{"compound": "amorphous SiO2 with 4.1 OH per nm²", "system": "C atom (in C2H4O; bonded to 3 H and C) of reacted MeCHO (inserted into a surface Si-O bond), coverage 0.69 per nm²", "method": "r2SCAN ΔSCF on r2SCAN+rVV10 geometries", "remark": "not checked against measurements; one small patch, and a learned potential made the glass; the surface is metastable, as it has a lower form; other products may be lower", "core-level C 1s binding-energy shift (relative to C bonded to 3 H and C in gaseous MeCHO) [eV]": -1.01, "initial-state part of the C 1s shift (relative to C bonded to 3 H and C in gaseous MeCHO) [eV]": -0.07, "final-state (screening) part of the C 1s shift (relative to C bonded to 3 H and C in gaseous MeCHO) [eV]": -0.94}
{"compound": "amorphous Al2O3 with a surface OH density of 7.2 nm⁻²", "system": "C atom (bonded to H, C and N; one of 2 alike) of intact adsorbed 1,3-dimethylimidazol-2-ylidene, coverage 0.90 per nm²", "method": "PBEsol ΔSCF on r2SCAN+rVV10 geometries", "remark": "not checked against measurements; one small patch, and a learned potential made the glass; the surface is metastable, as it has a lower form", "core-level C 1s binding-energy shift (relative to C bonded to H, C and N in gaseous IMe) [eV]": 0.67}